Calculated properties

* (010) ordered TiSi$_{0.5}$Ge$_{0.5}$ surface [C2/m, #12], 3.6 Å thick film: PET-MAD-S 1.6 (machine-learned potential) E$_{surf}$ 1.63 J m⁻²
* Au [Im$\bar{3}$m, #229], hafnium substitutional, 1 out of 32: DFT (PBEsol) electronic density of states near the Fermi level (within about 0.4 eV) 0.281 states/eV per atom
* (101) CuBi$_{2}$ surface [I4/mcm, #140], 11.0 Å thick film: DFT (PBE) (remark: doubtful: it includes the strain energy of another functional's geometry) E$_{surf}$ 0.27 J m⁻²
* ZrTiN2 [R-3m]: CHGNet 0.3.0 (machine-learned potential) average volume per atom 10.9 Å^3/atom
* NbTaV$_{2}$Se$_{8}$ [P$\bar{1}$, #2]: PET-OMat-S (machine-learned potential) polycrystalline shear modulus in the Voigt-Reuss-Hill approximation 44.14 GPa, Young's modulus E in the Hill approximation 102.1 GPa, maximum zone-centre phonon frequency ω$_{max}$ of the modelled cell 266.9 cm⁻¹, mixing enthalpy with respect to C2/m NbV$_{3}$Se$_{8}$ and C2/m NbTa$_{3}$Se$_{8}$ -4.161 meV atom⁻¹, ν$_{VRH}$ 0.156, polycrystalline longitudinal sound velocity 4.077 km/s
* (11$\bar{2}$0) wurtzite MgTe surface, 11.4 Å thick film: PW91 ionization energy 5.86 eV
* LiFeP [P4/nmm, #129], substitutional manganese impurity at the iron site, 1 out of 8: MACE-MPA-0 (machine-learned potential) ΔE$_{sub}$ -0.03 eV
* Heusler TiCo$_{2}$Sn, substitutional nickel impurity at the cobalt site, doped with 25% nickel: DFT (r2SCAN) electronic density of states near the Fermi level (within about 0.4 eV) 0.404 states/eV per atom, net spin magnetisation per cell 4.083 μ_B, largest local magnetic moment (spin contribution) 1.343 μ_B
* Co$_{2}$NiSi$_{6}$ [P$\bar{3}$m1, #164]: DFT-LDA electronic density of states near the Fermi level (within about 0.2 eV) 0.224 states/eV per atom
* HCdOCl [P63mc], Al substituting for Cd, 1 in 8: DFT (PBEsol) (remark: doubtful) ΔE$_{sub}$ -1.64 eV
* TiMoN$_{2}$, thin film exposing the (10$\bar{1}$0) face, ~7 Å thick: DFT (r2SCAN) electronic density of states near the Fermi level (within about 0.2 eV) 0.555 states/eV per atom
* cubic SrTiO$_{3}$ [Pm$\bar{3}$m, #221], neutral titanium vacancy, 35 atoms/cell: DFT (PBEsol) (remark: doubtful) net spin magnetisation per cell 4 μ_B